Computed values

According to PBE0-D3(BJ)/SMD//B3LYP-D4, the aqueous cleavage of the In-O bond of In(OH)2(H2O)-OIn(OH)2(H2O) (a cluster model of In2O3) by NH2OH (by its O) (3 further explicit waters, etchant at 1 mol/L, a path on which the metal first binds the new group) (remark: this method missed its lab check; in ωB97M-V/SMD it lies below a neighboring minimum, so is no barrier from that side; includes the metal's uptake of water; the metal may hold too few waters; forms with a further bridge, which can be much lower, were left out) has a ΔG‡ for In-O bond cleavage via TS3 measured from the separated reactants at 25 °C of -20.9 kJ mol⁻¹.